Computed values

PBEsol predicts that Ag2Au8NbTa [P4/mmm, no. 123] (-0.75% uniaxial deformation along [001]) has a volume of 16.9 Å³ per atom.

r2SCAN gives AuRhTa [I4mm, no. 107] an E_f of -0.39 eV/atom.